According to PBEsol, Cs$_3$Bi$_3$S$_3$Te$_2$Se (space group Cm) (remark: doubtful) has a harmonic average of the effective mass of holes over crystal directions of 0.671 m_0.
According to LDA, a (110) film of MnCo2Al (about 10 Å thick) has a density of states within about 0.2 eV of the Fermi energy of 1.006 states/eV per atom, a spin polarization near the Fermi level of 34.11 % and a largest on-site spin moment of 3.024 μ_B.
According to PBEsol, the (110) surface of NbRuNiAl (space group F-43m) (4.3 Å film) has a theoretical band gap of 0.0 eV.
At the LDA level, P substituting for Cu (site 2 of 2) in Cu2ZnGeTe4 (space group I-4) (1 in 8) (remark: doubtful: it includes the strain energy of another functional's geometry) shows a substitutional energy of 2.3 eV.
At the rev-vdW-DF2 level, IrAsTe(010) surface (space group Pca2$_1$) (film thickness 18.5 Å) shows a CBM depth below vacuum of 4.7 eV.
At the AM05 level, Zr6RuTeSe (space group P-6) shows a volume per atom of 20 Å3/atom.
According to DD-r2SCANH, an As-for-S substitution in SrLa$_2$S$_2$F$_4$ (space group I4/mmm) (substitution level 1/8) has a theoretical largest eigenvalue gap in the neighborhood of the Fermi level of 2.062 eV, a theoretical E$_{gap}$ (HOMO-LUMO) of 2.062 eV, a net magnetic moment of the simulation cell (spin only) of 1 μ_B and a largest on-site spin moment of 0.610 μ_B.
According to LDA, ordered RuGe$_{0.125}$Si$_{0.875}$ (space group P4/mmm) has a density of states within about 0.4 eV of the Fermi energy of 0.176 states/eV per atom.